DFT results

## TiNb5W2C4 (space group Pm), -0.8% uniaxial strain along [001]
PET-MAD-S 1.6 (machine-learned potential) results
energy difference ΔE with respect to the unstrained lattice: 0.824 meV/atom
tension-positive uniaxial stress: -2.351 GPa

## FeTaSe4, 2D sheet
GGA-PBEsol results
WF: 4.79 eV